Simulation summary

Pb₇SSe₅Te [Cm], neutral missing Se atom (site 2 of 5), simulation box of 42 atoms by DFT-PBEsol → theoretical HOMO-LUMO gap 0.191 eV
K₄H₃Cl [Cmmm] by DFT-HSE06 → unit-cell parameter a 8.356 Å, b 11.81 Å, c-axis lattice parameter 4.166 Å
Cd₄SnS₃Te₂ [Cm], neutral missing Te atom (next to 3 Cd and 3 Sn), 30-atom supercell, elemental reference states by r2SCAN+SOC (remark: doubtful: it includes the strain energy of another functional's geometry) → formation energy E_f 1.5 eV
Pd₃AuZn₄ [P4/mmm], (110) surface, 10.2 Å slab by DFT-r2SCAN → ⟨dNN⟩ 2.619 Å, z_max − z_min of the slab's atomic positions 8.354 Å, shortest interatomic contact 2.553 Å